DFT results

W2C in P-31m, trigonal, Rh_i; r2SCAN (remark: not checked against measurements); solution energy of Rh relative to bulk Rh: 3.96 eV
wurtzite ZnO in P63mc, Ag on Zn's site next to S on O's site, charge 0, spin 1/2, about C3v symmetry, nucleus: O with 4 Zn at 1.96 to 1.98 Å, 5.41 Å from the atom with the most spin, mean of 3 alike; HSE06; ¹⁷O A-tensor eigenvalue of smallest magnitude: -3.84 MHz; principal component of A(¹⁷O) with the second-largest magnitude: -3.86 MHz; largest-magnitude principal value of the ¹⁷O hyperfine tensor: -11.4 MHz; A_iso^core(¹⁷O): 2.01 MHz
ordered Hf0.5Zr0.5O2 in Pc, monoclinic, Au_Hf, spin magnetic moments of 0 and 1 μB in charge states -1 and -2, respectively; DD-r²SCAN (remark: such values missed their lab check); Franck–Condon relaxation energy in charge state -1 after a vertical transition from charge state -2: 1.29 eV; SHR in charge state -1, from the geometry of charge state -2: 24; effective phonon energy ħΩ in charge state -1, along the -1/-2 configuration coordinate: 49 meV; Franck–Condon relaxation energy in charge state -2 after a vertical transition from charge state -1: 1.38 eV; SHR in charge state -2, from the geometry of charge state -1: 28; effective phonon energy ħΩ in charge state -2, along the -1/-2 configuration coordinate: 45 meV
monoclinic HfO2 in P21/c, monoclinic, Sc_Hf-Sc_Hf pair, charge -1, spin 1/2, about C1 symmetry, nucleus: Sc with 7 O at 2.06 to 2.33 Å, part of the defect, 2.17 Å from the atom with the most spin; DD-PBE0 on HSE06 geometries (remark: transition-metal guests' couplings missed their lab check; this charge is never the stable one); isotropic ⁴⁵Sc hyperfine coupling constant A_iso: -12.8 MHz; anisotropic hyperfine constant b of ⁴⁵Sc (A∥ = a + 2b): -0.26 MHz
Si3N4/Al0.25Ga0.75N stack with interfaces on the polar Al0.25Ga0.75N faces, Ga atom (bonded to 1 H at 1.92 Å and 4 N at 1.96 to 2.02 Å; bonded to the added H; 5.8 Å into the Al0.25Ga0.75N from the interface at the metal face (0001) of Al0.25Ga0.75N) at interstitial H (charge -1; 5.1 Å into the Al0.25Ga0.75N from the interface at the metal face (0001) of Al0.25Ga0.75N) in a stack; r²SCAN ΔSCF on HSE06 geometries (remark: atoms' shifts narrowly missed their lab check; one small model of the interface); defect-induced shift in the Ga 2p binding energy of the same atom: -0.66 eV
an O vacancy with added 2 H near the interface of monoclinic HfO2(001) on amorphous SiO2, 0.7 Å into the monoclinic HfO2 from interface 1; HSE06 (remark: one site in one model; not checked against measurements); total energy gain from adding 2 free H atoms, charge state +2 throughout: 4.91 eV; total energy gain from adding 2 free H atoms, charge state +1 throughout: 3.84 eV; total energy gain from adding 2 free H atoms, charge state 0 throughout: 5.87 eV; binding energy (positive if bound) relative to 2 free H atoms (Fermi level at mid-gap of monoclinic HfO2): 4.91 eV; binding energy (positive if bound) relative to 2 free H atoms (Fermi level at the CBM of monoclinic HfO2): 6.18 eV
amorphous InGaO_x (In/Ga = 1/5), O atom (bonded to 3 Ga at 1.88 to 1.95 Å) (the lower in coupling of 2 such), defect-free, melt-quenched sample 8; r2SCAN (remark: such values missed their lab check; a learned potential made the glass); nuclear quadrupole coupling constant C_Q of ¹⁷O: 4.61 MHz; quadrupolar asymmetry parameter ηQ: 0.13
Ni3Si in Pm-3m, Cu on Ni's site; r2SCAN (remark: not checked against measurements); dissolution energy of Cu with elemental bulk Cu and Ni as reference states: 0.41 eV
MgO in Fm-3m, Pd on Mg's site, net spin 1 μB at charge +1 and 2 μB at charge 0; r2SCAN (remark: the carrier changes its orbital on the way; from an extrapolated curve; such barriers missed their lab check, and real ones can be far lower); height of the crossing point above the initial-state minimum in the configuration coordinate diagram, hole capture at q = 0: 0.03 eV
TiN(001)/a-SiO2/TiN(001) (+1.7 O/nm²), Ti atom (bonded to 5 N at 2.01 to 2.16 Å and 1 F at 2.21 Å; bonded to the added F; in the electrode's outer plane) at F on O's site (2.0 Å into the amorphous SiO2 from the electrode's outer plane) in a stack; r²SCAN ΔSCF (remark: atoms' shifts narrowly missed their lab check; one small model of the interface); defect-induced shift in the Ti 2p binding energy of the same atom: 0.22 eV
initially clean Ru(10-10) after adsorption of 2.2 N atoms per nm², removal of one surface atom as Ru(g), 0.92 nm² slab cell; RPBE//r²SCAN+rVV10 (remark: not checked against measurements; an upper bound; r2SCAN+rVV10's magnetism here may be an artefact); energy cost of removal at the easiest site found, with any ligands abstracted from the surface: 6.94 eV
amorphous InZnO_x (In/Zn = 1/3), O atom (bonded to 3 In; to 3 In and 1 Zn without the defect; 3.95 Å from the defect) at interstitial H (charge -1; as a hydroxyl; nearest metals Zn at 2.3 Å, Zn at 2.4 Å, Zn at 2.4 Å, In at 2.7 Å and Zn at 2.8 Å); r2SCAN (remark: such values missed their lab check; a learned potential made the glass; it may ionize in a larger cell; metals trap two of the electrons, and in HSE06 such forms are almost never as stable as charge +1; includes a lasting rearrangement of the glass); nuclear quadrupole coupling constant C_Q of ¹⁷O: -2.86 MHz; quadrupolar asymmetry parameter ηQ: 0.65